First-principles data

[PBEsol at r2SCAN's lattice] cubic gallium arsenide, O–As defect pair (O(As)–As(Ga)), charge state +1, C_3v symmetry: mean distance from O to 3 Ga neighbours (for the defect's O, 64-site cell, one k-point) = 1.997 Å